Simulation summary

vdW-DF2 run on lithium molybdenum sulfide Li₂MoS₄ in I4̄2m, No. 121 finished: hole mass (harmonic mean over directions) = 1.625 m_e
PET-OMat-S (machine-learned potential) run on chalcopyrite SnCdAs₂, under biaxial strain of +1.5% in the (001) plane finished: energy relative to the unstrained cell = 2.161 meV/atom, mean in-plane stress, positive in tension = 0.827 GPa